We ran optB88-vdW//r²SCAN+rVV10 on the reaction RuCpEt(CO)2 → C9H9O2Ru* + H* (by C-H scission; RuCpEt(CO)2 = dicarbonyl(cyclopentadienyl)(ethyl)ruthenium) at a full inhibitor layer of bis(dimethylamino)dimethylsilane (bound by SiMe2(NMe2)2 → SiC6H17N2* + ½ H2; 1.9 per nm²) on bare Ru(0001) (1.57 nm² cell) (remark: not checked against measurements; the inhibitors move aside, over an unknown barrier) and found that its ΔE<sub>rxn</sub> (separated reactants → adsorbed products) is -0.13 eV.

We ran r²SCAN+rVV10//rev-vdW-DF2 on the Mo(110) surface reaction step Al(CH<sub>3</sub>)<sub>3</sub>(s) + MoOCl<sub>3</sub>(s) → Al(CH<sub>3</sub>)<sub>3</sub>Cl(s) + MoOCl<sub>2</sub>(s), with (s) denoting an adsorbed surface species (remark: this method puts whole depositions too far uphill; a pose with a barely broken bond is lower) and found that its Δ<sub>r</sub>E for separately adsorbed species is 1.07 eV.